DFT results

| formula | space group | case | functional | remark | result |
|---|---|---|---|---|---|
| individual Rh atom on the (110) surface of Mo | - | - | r²SCAN+rVV10 | this method missed its lab check on metal adatoms | adsorption energy from the free atom (negative if bound) -6.005 eV |
| gas-phase dissociation MoCp2H → MoCpH + Cp | - | - | PBE0-D3(BJ)//ωB97X-D3(BJ) | not checked against measurements; a ground state's spin is unsure | bond dissociation energy at 0 K 4.90 eV |
| diffusion of the Al vacancy along the (10-14) twin boundary in corundum Al2O3 | - | charge -3 | DFT (PBEsol) | not checked against measurements; no finite-size charge correction; the two grains differ in potential | migration barrier (along [-12-10]) 1.66 eV; migration barrier (along [-2021]) 2.19 eV; migration barrier in the easiest direction minus the bulk's -0.46 eV |
| S at the Σ3 (112)[1-10] symmetric tilt grain boundary in fcc Cu | - | one solute atom per 0.63 nm² | r2SCAN meta-GGA | only its sign was checked against measurements | Rice-Wang change in the work of separation per solute atom (negative if embrittling) (solute left where the cleavage finds it) -1.72 eV; change in the work of separation per area (solute left where the cleavage finds it) -0.44 J/m² |
| the reaction SiF3CH3* → CH3* + SiF3* on Ir(111) | - | - | rev-vdW-DF2 | this method missed its lab check; a much lower path may exist; DFT didn't follow the whole path | activation barrier from the adsorbed reactant 1.17 eV; energy of the transition state relative to the gas-phase reactant 0.88 eV |
| pair of neutral P and Ba atoms in vacuum | - | lowest electronic state found | scalar-relativistic r²SCAN | - | energy of the next electron configuration found above the lowest (0.25 Å apart) 0.66 eV; energy of the next electron configuration found above the lowest (0.3 Å apart) 0.94 eV; energy of the next electron configuration found above the lowest (0.35 Å apart) 0.14 eV; energy of the next electron configuration found above the lowest (0.4 Å apart) 0.42 eV; energy of the next electron configuration found above the lowest (0.45 Å apart) 0.08 eV; energy of the next electron configuration found above the lowest (0.6 Å apart) 0.34 eV |
| cobalt monosilicide (CoSi) | P2_13, cubic | unsupported (100) film with a thickness of 0.66 nm, made, 12 atomic layers, both faces Co/Si-terminated and cut 1.32 Å above the next Co/Si layer | PBEsol on rescaled r²SCAN geometries | functionals differ widely on its moments | largest atomic magnetic moment 0.19 μB; lowest atomic magnetic moment (negative if opposed to the largest) 0.00 μB; net sum of the atomic magnetic moments (per 12-atom cell) 0.68 μB |
| Al(C2H5)2I on the Al/Sc-terminated (111) surface of Al3Sc | - | - | r²SCAN+rVV10//rev-vdW-DF2 | the same calculation in rev-vdW-DF2 missed its lab check; an adsorbate has partly split; some starts fell apart, so it may be short-lived | adsorption energy (negative if bound) -2.07 eV; formation energy (against Al(s), CH4(g), HI(g) and H2(g)) 0.03 eV |